First-principles data

| Crystal | Symmetry | Case | Functional | Remark | ΔE_f [eV/atom] | experiment |
|---|---|---|---|---|---|---|
| ordered BaZr₀.₅Ti₀.₅O₃ | Fm3̄m, #225 | - | PBE | doubtful: it includes the strain energy of another functional's geometry | -3.17 | - |
| HfTa2C3 | Immm | - | r2SCAN | - | -0.90 | - |
| Re₂AuCuO₈ | I4̄, #82 | - | SevenNet-l3i5 (machine-learned potential) | - | -1.07 | - |
| In₈CuZnMn₂ | P422, #89 | - | PBEsol | doubtful: it includes the strain energy of another functional's geometry | 0.07 | - |
| ordered Hf₀.₅Zr₀.₅SnO₄ | P422, #89 | - | PBE | doubtful: it includes the strain energy of another functional's geometry | -2.39 | - |
| ordered Hf₀.₅Zr₀.₅SiO₄ | P2, #3 | - | PBE | - | -2.90 | - |
| ordered Ba₀.₅Ca₀.₅ZrO₃ | P4/mmm, #123 | initial space group P4/mmm, form 1 | SevenNet-0 (machine-learned potential) | - | -3.18 | - |
| In4Sb3As | P3m1 | - | PBE | - | -0.13 | - |
| InGaSbAs | P3m1 | - | PBE | - | -0.19 | - |
| TiMg₂GeO₆ | R3, #146 | - | PBE | - | -2.53 | - |
| ZnSiN₂ (zinc silicon nitride) | P6̄m2, #187 | - | MACE-MPA-0 (machine-learned potential) | - | -0.06 | - |
| BiTaBr8 | P2/m | - | LDA | doubtful: it includes the strain energy of another functional's geometry | -1.06 | - |
| Mn₂NCl | R3̄m, #166 | - | r2SCAN | not the ground state; doubtful | -0.64 | - |
| ZrNb₃O₈ | Cmmm, #65 | - | SevenNet-l3i5 (machine-learned potential) | - | -2.50 | - |
| SnZrPb₂O₆ | P4mm, #99 | - | r2SCAN | - | -2.19 | - |
| ordered Cd₀.₅Hg₀.₅S | R3̄m, #166 | - | AM05 | - | -0.19 | - |
| CdCl2 | P-3m1 | - | PBE+D3(BJ) | - | -1.18 | CdCl2 (C19, R-3m): formation enthalpy -389 kJ/mol, or -1.34 eV/atom (298 K) |
| Al₂GaN₂P | P2₁, #4 | - | WC | doubtful: it includes the strain energy of another functional's geometry | -0.93 | - |
| HgSTe4 | Pmmn | - | TPSS | doubtful: it includes the strain energy of another functional's geometry | 0.17 | - |
| AuLiS₂ | P1̄, #2 | P1̄ ordered phase, 64% dissimilar pairs | PBE | - | -0.44 | - |
| ordered AlP₀.₅As₀.₂₅Sb₀.₂₅ | Cm, #8 | - | PET-OMAD-S (machine-learned potential) | - | -0.39 | - |
| Cs2AgF4 | I4/mmm | - | PBEsol | doubtful: it includes the strain energy of another functional's geometry | -2.10 | - |
| zinc-blende magnesium selenide | - | - | PBEsol | - | -1.21 | MgSe (phase not stated): formation enthalpy -65.2 kcal/mol, or -1.41 eV/atom (298 K) |
| ordered Zn₀.₅Cd₀.₅SnO₃ | R3, #146 | - | PBE | - | -1.46 | - |
| Pb₃SeO₆ | P2₁/m, #11 | - | rev-vdW-DF2 | - | -1.15 | - |
| Rb2TaNbO6 | Fm-3m | - | rSCAN | - | -2.74 | - |
| SnAg₂Au | Pmm2, #25 | - | PET-OMAD-S (machine-learned potential) | - | 0.05 | - |
| PbFe2O4 | Ama2 | - | PBEsol | not the ground state | -1.10 | - |
| HfZr2MoO8 | P-4m2 | - | PBE | - | -2.97 | - |
| ScNbO₄ (scandium niobate) | P2₁, #4 | - | PBEsol | - | -3.19 | - |
| Zr₂TiO₆ | Immm, #71 | - | LDA | - | -3.63 | - |
| InGaTe2 | P-6m2 | - | PET-OMAD-S+D3(BJ) (machine-learned potential) | - | -0.22 | - |